First-principles data

formula & case & functional & remark & Zn 2p core-level shift (CLS) from the mean Zn binding energy in the pristine film [eV] \\
\hline
amorphous InGaZnO4 of low density (5.24 g/cm³) & Zn atom (neighbours O at 1.90 and 2.03 Å; H at 1.57 and 1.91 Å; nearest metal Ga at 3.01 Å; 1.57 Å from the defect) at an O vacancy holding two H (charge 0; as two H on metals; the missing O was bonded to 1 In, 1 Ga and 1 Zn; nearest metals Ga at 1.7 Å, Zn at 1.8 Å, In at 2.7 Å, Zn at 2.8 Å and In at 3.5 Å) & LAK ΔSCF on r2SCAN geometries & not checked against measurements; a learned potential made the glass & 0.16 \\
non-crystalline In–Ga–Zn oxide with [In]:[Ga]:[Zn] = 1:3:6 & Zn atom (neighbours O at 2.01, 2.08 and 2.11 Å; H at 1.70 Å; nearest metal Ga at 2.97 Å; 1.7 Å from the defect) at interstitial H (charge -1; as H on metal; nearest metals Zn at 1.7 Å, Zn at 1.7 Å, Zn at 2.9 Å, Ga at 3.0 Å and Zn at 3.3 Å) & LAK ΔSCF on r2SCAN geometries & not checked against measurements; a learned potential made the glass; usually not the lowest form at this charge; includes a lasting rearrangement of the glass; without the cell's charged background, about 0.2 eV higher per unit of positive charge & 0.68 \\